{"formula": "pristine β-Si3N4(0001)", "case": "F atom (in F3Si; bonded to Si, and to Si of the surface) of reacted SiF4 (split into F3Si (on N and Si) and F (on Si)), coverage 0.67 × 10¹⁴ cm⁻²", "xc": "r²SCAN ΔSCF on r²SCAN+rVV10 geometries", "remark": "not checked against measurements; the surface is metastable, as it has a lower form; other products may be lower", "F 1s binding energy shift relative to F bonded to Si in gas-phase SiF4 [eV]": 0.21, "initial-state contribution to the F 1s core-level shift relative to F bonded to Si in gas-phase SiF4 [eV]": 2.45, "final-state term of ΔBE(F 1s) vs. gas-phase SiF4 (reference F bonded to Si) [eV]": -2.24}
{"formula": "monoclinic hafnium oxide", "case": "Ta substituting for Hf paired with Ba substituting for Hf, total magnetic moment 0 μB for q = +1 and 1 μB for q = 0", "xc": "r2SCAN", "remark": "one charge is never the lowest (negative U); from an extrapolated curve; such values missed their lab check", "Franck–Condon relaxation energy in charge state +1 after a vertical transition from charge state 0 [eV]": 4.01, "Huang–Rhys factor in charge state +1, starting from the geometry of charge state 0": 97}